First-principles data

Mg2BeS3 in Cc; r²SCAN; average distance from the Be site to its 4 nearest neighbors: 2.149 Å
Hg₃BeMg₂Se₃Te₃ in Cm, monoclinic; HSE; average distance from the Be site to its 4 nearest neighbors: 2.381 Å